Calculated properties

Q: What does r²SCAN+rVV10 give for KCl3 (potassium trichloride) in #14?
A: The bulk modulus is 13 GPa.

In experiments on LiLuF4 (I41/a), the bulk modulus is 85 GPa (scheelite, 298 K, Birch-Murnaghan fit, synchrotron powder XRD).
Q: What does r2SCAN give for scheelite lithium lutetium fluoride?
A: The bulk modulus is 93 GPa.

Q: What does r2SCAN give for F4PdSr in #140?
A: The bulk modulus is 73 GPa.

Task: estimate the r2SCAN result for BaO4Sm2 in #62.
Answer: bulk modulus 113 GPa

Q: What does r2SCAN give for CeLi2N2 in #164?
A: The bulk modulus is 118 GPa.

Q: What does r2SCAN give for Na2Sn2O5 in Cmcm?
A: The bulk modulus is 101 GPa.

Q: What does r2SCAN give for KO2Rh in #194?
A: The bulk modulus is 132 GPa.

Q: What does r2SCAN give for BSb (boron antimonide) in #216?
A: The bulk modulus is 105 GPa.

Task: estimate the r²SCAN+rVV10 result for Ga2PbS6Si in #1.
Answer: bulk modulus 22 GPa

Measurements on LaNbO4 (C2/c) find a bulk modulus of 111 GPa.
Q: What does r2SCAN give for fergusonite LaNbO4 in C2/c?
A: The bulk modulus is 102 GPa.

Task: estimate the r2SCAN result for Li2CaGeO4 (lithium calcium germanate) in #121.
Answer: bulk modulus 93 GPa

Task: estimate the r2SCAN result for ordered Zr0.875Ti0.125O2 in #1.
Answer: bulk modulus 195 GPa